DFT results

PBEsol gives orthorhombic Rb3Br2Cl in #63 a transverse elastic wave velocity in the polycrystal of 1.440 km s⁻¹ and an elastic Debye temperature θD of 141.9 K.
PBEsol predicts that monoclinic K2CdGeS4 in #5 has a transverse elastic wave velocity in the polycrystal of 1.794 km s⁻¹ and an elastic Debye temperature θD of 201.4 K.
PBEsol predicts that monoclinic CsHgBrICl in #11 has a transverse elastic wave velocity in the polycrystal of 0.736 km s⁻¹ and an elastic Debye temperature θD of 70.58 K.
PBEsol gives trigonal BAl2P2Sb in #156 a transverse elastic wave velocity in the polycrystal of 3.907 km s⁻¹ and an elastic Debye temperature θD of 477.8 K.
MACE-MPA-0 (machine-learned potential) gives monoclinic SrCaPbSnO6 in #7 a transverse elastic wave velocity in the polycrystal of 3.066 km s⁻¹ and an elastic Debye temperature θD of 422.3 K.
HSE06 gives Sc2Ni5RhB4 in Cmmm a transverse elastic wave velocity in the polycrystal of 4.180 km s⁻¹ and an elastic Debye temperature θD of 629.3 K.
LDA gives orthorhombic CdSb2 in #33 a transverse elastic wave velocity in the polycrystal of 1.751 km s⁻¹ and an elastic Debye temperature θD of 179.7 K.
PBEsol predicts that Ta4TiCN4 in P3m1 has a transverse elastic wave velocity in the polycrystal of 3.917 km s⁻¹ and an elastic Debye temperature θD of 589.2 K.
PBEsol predicts that orthorhombic Zn2Cd3S2Te3 in #44 has a transverse elastic wave velocity in the polycrystal of 1.863 km s⁻¹ and an elastic Debye temperature θD of 206.1 K.
PBEsol predicts that Ga5P4Sb in I-4m2 has a transverse elastic wave velocity in the polycrystal of 3.189 km s⁻¹ and an elastic Debye temperature θD of 378.2 K.
PET-OMAD-S (machine-learned potential) predicts that monoclinic PbSi2Ge in #8 has a transverse elastic wave velocity in the polycrystal of 2.159 km s⁻¹ and an elastic Debye temperature θD of 245.5 K.
PET-OMAD-S (machine-learned potential) gives orthorhombic MgCu2GeTe2Se2 in #42 a transverse elastic wave velocity in the polycrystal of 1.916 km s⁻¹ and an elastic Debye temperature θD of 219.2 K.
HSE06 predicts that rhombohedral Zr2VAl3 in #166 has a transverse elastic wave velocity in the polycrystal of 4.449 km s⁻¹ and an elastic Debye temperature θD of 558.1 K.
PBEsol gives Mg2In2Br5Cl in I4/mmm a transverse elastic wave velocity in the polycrystal of 1.986 km s⁻¹ and an elastic Debye temperature θD of 217.6 K.
optPBE-vdW predicts that orthorhombic CsMgAgSe2 in #67 has a transverse elastic wave velocity in the polycrystal of 1.435 km s⁻¹ and an elastic Debye temperature θD of 151.7 K.
PBEsol gives Fe2In3 in P-3m1 a transverse elastic wave velocity in the polycrystal of 1.973 km s⁻¹ and an elastic Debye temperature θD of 250.7 K.
PBEsol gives monoclinic Na6Ga2As3P in #8 a transverse elastic wave velocity in the polycrystal of 1.824 km s⁻¹ and an elastic Debye temperature θD of 210.6 K.
BEEF-vdW predicts that trigonal AlB2P2Sb in #156 has a transverse elastic wave velocity in the polycrystal of 4.459 km s⁻¹ and an elastic Debye temperature θD of 569.1 K.
PBEsol gives Ba2MgAs2 in Cmc21 a transverse elastic wave velocity in the polycrystal of 2.179 km s⁻¹ and an elastic Debye temperature θD of 227.9 K.
PBEsol gives orthorhombic SrInAlTeSe3 in #39 a transverse elastic wave velocity in the polycrystal of 1.831 km s⁻¹ and an elastic Debye temperature θD of 196.6 K.
PBEsol gives monoclinic KRbTlI3 in #15 a transverse elastic wave velocity in the polycrystal of 1.152 km s⁻¹ and an elastic Debye temperature θD of 108.6 K.
PBEsol gives monoclinic Ba2SrMg2As4 in #12 a transverse elastic wave velocity in the polycrystal of 2.396 km s⁻¹ and an elastic Debye temperature θD of 261.7 K.
PBEsol predicts that orthorhombic Sn3Si2Ge in #44 has a transverse elastic wave velocity in the polycrystal of 2.731 km s⁻¹ and an elastic Debye temperature θD of 299.6 K.
PBEsol gives monoclinic Na2Pb2Se3 in #12 a transverse elastic wave velocity in the polycrystal of 1.470 km s⁻¹ and an elastic Debye temperature θD of 153.8 K.